{"compound": "a-SiO2 (4.1 OH/nm²)", "system": "H2O adsorbed on a full inhibitor layer of butylphosphonic acid (bound by BuPO3H2 + OH* → PC4H10O3* + H2O; 3.4 per nm²), 1.45 nm² cell, gas at 10 Pa", "method": "transition-state theory on r²SCAN+rVV10", "remark": "this method missed its lab check on layers' densities and losses; one patch of a glass that a learned potential made; the slab has a lower form", "log10(equilibrium coverage) of the molecularly adsorbed species at 250 °C, as a fraction of sites and with reactions neglected": -3.9}